compound	symmetry	system	functional	result	expt.
InGaAlN3(11-20) surface	P3m1, trigonal	6.6 Å thick film	GGA-PBE	surface energy per unit area 1.40 J m⁻²	-
hcp aluminium(11-20) surface	-	9.9 Å thick film	SCAN	calculated band gap 0.00 eV	bulk Al (Fm-3m): band gap 0 eV (a metal, no gap)